Crystal	Space group	Case	Theory	Remark	Result	measured
L12 YAl3	-	-	SevenNet-0 (machine-learned potential)	-	K0 77 GPa	-
W4S5Se3	Pm	Pm chemical order, 18% hetero-pairs	PBE+D3(BJ)	-	energy difference ΔE with respect to the Pm arrangement having 25% dissimilar-atom pairs 3.425 meV per atom	-
GeSn2N4	P21/m	-1.5% uniaxial strain along [001]	DFT-PBEsol	-	total energy per atom referenced to zero strain 1.268 meV per atom; σ_uniaxial (tensile > 0) -1.585 GPa	-
MoSi4C5	P3m1	+3% uniaxial strain along [0001]	MACE-MPA-0 (machine-learned potential)	-	volume 11 Å3/atom	-
PtAl	Pm-3m	lattice fixed to that of CoAl	DFT-PBE	-	DOS within ~0.2 eV of EF 0.296 states/eV per atom; average electron speed at the Fermi level 10.41 10⁵ m/s	-
LaPt3B	P6/mmm	-1.6% biaxial strain in the (0001) plane	MACE-MPA-0 (machine-learned potential)	-	volume 17 Å3/atom	-
CsF	F-43m	-	DFT (LDA)	-	K0 22 GPa	CsF (Fm-3m): bulk modulus 25 GPa
zinc-blende CdTe	F-43m	+0.5% uniaxial strain along [111]	B3LYP	-	calculated energy band gap 1.9 eV	unstrained CdTe (zincblende, F-43m): band gap 1.49 eV (298 K, direct)
Y3Al4N7	C2/m	-	DFT-PBE	-	hole effective mass mh* harmonically averaged over directions 0.607 m_0	-
Cu5Pb2O6	P-31m	-	SevenNet-0 (machine-learned potential)	-	volume 14 Å3/atom	-
LiW3S6	P-3m1	-	PET-OMat-S (machine-learned potential)	doubtful: it includes the strain energy of another functional's geometry	formation enthalpy -0.6 eV per atom	-
Li3Te4TaO12	P1	-0.75% biaxial strain parallel to (001)	GLLB-SC	-	CBM effective mass 1.29 m_0	-